DFT results

- BaTcO3 in Pm-3m: r2SCAN bulk modulus 183 GPa
- AsHo3SSe in P3m1: r2SCAN+rVV10 bulk modulus 95 GPa
- Sr3RuO5 in P4/mmm: r2SCAN volumetric mass density 5.58 g/cc, formation energy with respect to competing phases 20 meV atom⁻¹, cohesive energy 5.35 eV/atom, total DOS at the Fermi energy 0.23 per eV per atom
- La2Lu5Pd4 in I4/mmm, element: La: a learned potential, harmonic, on a structure that the potential relaxed and DFT didn't MLIP-predicted lowest ω_opt(Γ) (< 0 if imaginary) 27 cm⁻¹, highest Γ-point phonon frequency without LO-TO splitting (machine-learning potential) 138 cm⁻¹, lowest phonon frequency at cell-doubling wavevectors from a machine-learning potential (negative if imaginary) 13 cm⁻¹, imaginary soft-mode frequency from an ML potential (most negative value, 0 if none) 0 cm⁻¹, maximum phonon frequency (machine-learning potential) 139 cm⁻¹, mean phonon frequency ⟨ω⟩ (MLIP) 84 cm⁻¹
- Ac2O3(201) in C2/m: PBEsol (remark: may be polar) specific surface energy 0.91 J m-2
- CaO5Ti2 in Pmmn: r2SCANh ion-clamped dielectric constant 3.79, lowest zone-center optical phonon frequency 83 cm⁻¹, frequency of the highest optical mode at the Γ point (LO–TO splitting included) 991 cm⁻¹
- B2N3Ni2Y3 in I4/mmm, spin-orbit: if heavy: linear response in r2SCAN electron-phonon mass enhancement parameter λ 0.43
- InMnO6Rb6 in P2/m: r2SCAN+U volumetric mass density 4.18 g/cc, formation energy with respect to competing phases 64 meV atom⁻¹
- BaBi4K3O12 in Im-3m: r2SCAN+rVV10, for the best-conducting or the mean polarisation ħω at interband Im ε = 1 (best-conducting or mean polarization) 1.31 eV, lowest plasmon energy ħω_p (highest-conductivity or averaged polarization) 1.22 eV
- LiVS2 in P31m: r2SCAN (remark: the magnetic order is undecided) maximum local moment m_max 1.75 μ_B, net magnetization 0.37 T, min(E_non-FM) − EFM 0.0 meV per magnetic atom
- TaSi2 in I4/mmm, (105) surface: r2SCAN specific surface energy 2.09 J m-2
- Au5Re2Ta3 in P4/mmm: r2SCAN mean atomic volume 17.1 Å³ per atom
- Ca2YCu in Cmcm: r2SCAN volumetric mass density 2.98 g/cc, formation energy with respect to competing phases 37 meV atom⁻¹, cohesive energy 3.14 eV/atom, total DOS at the Fermi energy 1.15 per eV per atom
- chalcopyrite GaAlAs2 in I-42d, (102) surface: r2SCAN+rVV10 ionisation energy 5.42 eV
- CaGeSi4 in P-3m1: PBEsol bulk modulus 72 GPa
- MnNi3O7 in P-1, gap: HSE06, wavelength: 365, period: 100, width: 30, height: 150: Meep, on r2SCAN extinction ratio of the wire grid at 365 nm 23.3 dB, transmission of the wire grid at 365 nm 66 %
- AlTi4Si2N8 in R-3m: r2SCAN, for the best-conducting or the mean polarisation (remark: above a zero of ε1 at 1.56 eV that is too damped to count) lowest plasmon energy ħω_p (highest-conductivity or averaged polarization) 12.41 eV
- trigonal BaSi2 in P-3m1: r2SCAN+rVV10 volumetric mass density 4.25 g/cc, formation energy with respect to competing phases 12 meV atom⁻¹, cohesive energy 4.41 eV/atom, total DOS at the Fermi energy 0.28 per eV per atom [experimental value: density = 4.26 g/cm³ (high-pressure form, EuGe2 type)]
- SbTe5(11-23) in R-3m: r2SCAN+rVV10 specific surface energy 0.32 J m-2
- TaIr6InB in F-43m: r2SCAN net magnetic moment μ 0.00 μB/atom
- O2PbSr in P21/m: r2SCAN+rVV10 bulk modulus 32 GPa
- Ru2SbSc in Fm-3m: PBEsol ΔEf -0.60 eV/atom
- BC5K in P-6m2: HSE06 ΔEf -0.10 eV/atom
- CrF6Li3 in Pna21: harmonic phonons (r2SCAN+U, with PBEsol+U's Born charges) lowest optical phonon frequency at Γ from r2SCAN+U (negative if imaginary) 76 cm⁻¹, highest zone-centre mode frequency from r²SCAN+U, neglecting LO–TO splitting 641 cm⁻¹, min ωph(q) over cell-doubling q (r2SCAN+U, < 0 if imaginary) 51 cm⁻¹, largest imaginary phonon frequency (r2SCAN+U, reported as negative, 0 if none) 0 cm⁻¹, maximum phonon frequency ω_max calculated with r²SCAN+U 667 cm⁻¹, ⟨ωph⟩ (r2SCAN+U) 327 cm⁻¹